Computed values

r2SCAN+D3(BJ) predicts that C₁₄H₁₂N₂O₄ (P1̄) (remark: doubtful) has an electron effective mass m* of 3.08 m₀.

r2SCAN+D3(BJ) gives Sb₈Se₅STe₆ (Cm) an electron effective mass m* of 0.18 m₀.